DFT results

tetragonal ZnMnS2 in No. 123 / PBEsol / calculated bandgap: 0.00 eV
Pb2Ti2O5S in Amm2 / r²SCAN+rVV10 (remark: doubtful) / effective mass of electrons: 1.01 m_e
rhombohedral Zn4CdS4Te in No. 160 / PBE / length of lattice vector a: 3.983 Å / unit cell dimension c: 50.06 Å
Nb3Mn8Al in P3m1 / SevenNet-0 (machine-learned potential) / formation enthalpy: -0.20 eV per atom